{"compound": "TiMn2O6", "space_group": "P-31m, no. 162", "system": "neutral O self-interstitial, 27-atom host supercell", "method": "LDA", "remark": "not the ground state", "net magnetic moment of the simulation cell (spin only) [Bohr magnetons]": 18, "largest single-site spin moment (m_max) [Bohr magnetons]": 2.804}